Computed values

We ran r²SCAN on the (11-21) facet of CrSi2-type WAl₂ (WAl₂ termination above WAl₂ and WAl₂) and found that its outward shift δz of outer W atoms with respect to mid-slab is -0.36 Å. We ran r2SCAN+rVV10 on the (0001) facet of h-boron nitride (space group P6₃/mmc) (BN termination above BN) and found that its outward shift δz of outer B atoms with respect to mid-slab is 0.01 Å and its outward shift δz of outer N atoms with respect to mid-slab is 0.01 Å. When the (100) facet of C₄₀H₂₆K₂O₈ (space group C2/c) (a half layer of KH termination above O) is calculated with r2SCAN+rVV10, the outward shift δz of outer K atoms with respect to mid-slab is -0.51 Å and the outward shift δz of outer H atoms with respect to mid-slab is -0.12 Å. We ran r2SCAN+U+rVV10 on the (0001) facet of CdCl2-type nickel(II) iodide (I termination above Ni) and found that its outward shift δz of outer I atoms with respect to mid-slab is 0.00 Å. We ran r²SCAN on the (101) surface of ErSF (space group P4/nmm) (ending in S over F) and found that its outward shift δz of outer S atoms with respect to mid-slab is 0.07 Å. We ran r²SCAN on the (100) facet of CaNbO₃ (calcium niobium oxide) (space group Pnma) (2 O termination above Ca) and found that its outward shift δz of outer O atoms with respect to mid-slab is -0.26 Å. When the (10-11) facet of GeSiTe₃ (space group P-31m) (Te termination above Ge) is calculated with r2SCAN+rVV10, the outward shift δz of outer Te atoms with respect to mid-slab is -0.10 Å. We ran r²SCAN on the (0001) facet of EuZnSi (europium zinc silicide) (space group P6₃/mmc) (a half layer of Eu termination above ZnSi) and found that its outward shift δz of outer Eu atoms with respect to mid-slab is -0.29 Å. When the (110) facet of NiAsSe (space group P2₁3) (a half layer of Se termination above Ni₂AsSe) is calculated with r²SCAN, the outward shift δz of outer Se atoms with respect to mid-slab is 0.03 Å. We ran r²SCAN on the (11-20) surface of Ba3Co(CN)3 (space group P63/m) (ending in N over Ba, CN and Ba) and found that its outward shift δz of outer N atoms with respect to mid-slab is 0.00 Å. When the (111) facet of Mg₂TaN₃ (magnesium tantalum nitride) (space group C2/m) (MgTaN₂ termination above N) is calculated with r²SCAN, the outward shift δz of outer N atoms with respect to mid-slab is 0.07 Å, the outward shift δz of outer Ta atoms with respect to mid-slab is -0.20 Å and the outward shift δz of outer Mg atoms with respect to mid-slab is -0.04 Å. When the (100) surface of RbH2PO3 (space group P21/c) (ending in H over P, O, RbO and O) is calculated with r²SCAN, the outward shift δz of outer H atoms with respect to mid-slab is 0.39 Å.